## ScNi<sub>2</sub>Si<sub>2</sub> (scandium nickel silicide) (I4/mmm, tetragonal), temperature: 1600
PET-MAD results
spread in axial thermal expansivity (largest minus smallest) from 300 to 1600 K, by molecular dynamics with a foundation-model potential: 23.7 ×10⁻⁶ K⁻¹